DFT results

With PBEsol, we obtain for Ru self-diffusion along the coincidence interface of Ru(0001) with N-terminated TiN(111) (matched at 16:13 surface cells, rotated by 13.9°, TiN strained by 0.3% and 0.3%) (remark: the same calculation in r2SCAN missed its lab check; an idealized interface) an energy required to form a Ru vacancy of 1.05 eV and an E_f(Ru_i) of 4.70 eV.